Rb2TlGaS4 [I-42m, tetragonal] by DFT (r2SCAN) → magnetic moment 0.00 μ_B/atom
BaSrI4 [P21/m, monoclinic] by DFT (r2SCAN) → magnetic moment 0.00 μ_B/atom
CaScCF [P4/nmm, tetragonal] by DFT (r2SCAN) → magnetic moment 0.00 μ_B/atom
Fe3Si4B [I4/mcm, tetragonal] by DFT (r2SCAN) (remark: the magnetic order is undecided) → magnetic moment 0.11 μ_B/atom
TeO [P21] by r2SCAN+rVV10 → magnetic moment 0.00 μ_B/atom
Sr2RhO5 [P21/c, monoclinic] by DFT (r2SCAN) → magnetic moment 0.00 μ_B/atom
V2Mo3N6 [P63/mcm, hexagonal] by DFT (r2SCAN) (remark: the magnetic order is undecided) → magnetic moment 0.00 μ_B/atom
BaLaSn2N3 [Cmcm, orthorhombic] by DFT (r2SCAN) → magnetic moment 0.00 μ_B/atom
Ta4Mn7Si [P-3m1, trigonal] by DFT (r2SCAN) (remark: the magnetic order is undecided) → magnetic moment 0.09 μ_B/atom
CuFeO3 [P63/mmc, hexagonal] by r2SCAN+U (remark: the magnetic order is undecided) → magnetic moment 0.00 μ_B/atom
LuFeAl2 [Cmcm, orthorhombic] by DFT (PBEsol) → magnetic moment 0.17 μ_B/atom
WSb2F [Pmmn, orthorhombic] by r2SCAN+rVV10 → magnetic moment 0.00 μ_B/atom